Computed values

[r2SCAN+rVV10] polar orthorhombic Hf0.5Zr0.5O2 (space group 29) with cation-site Al at 12.5% and compensating O vacancies on 3.12% of the O sublattice, -2% biaxial strain relative to the polar phase's (001) plane, lowest-energy orientation for this phase, one Hf14Zr14Al4O62 SQS cell: effective coordination number of Al = 4.9, mean Al bond length = 1.892 Å, effective coordination number of Hf = 6.5, mean Hf bond length = 2.119 Å, effective coordination number of Zr = 6.3, mean Zr bond length = 2.128 Å